BaSrTiSnO6 in F-43m was studied in rigid-ion Morse (force field) (remark: doubtful: the cell and its end members may not have kept one structure), where its mixing energy relative to Ba2TiSnO6 and Sr2TiSnO6 in the Fm-3m structure equals 4.221 meV per atom.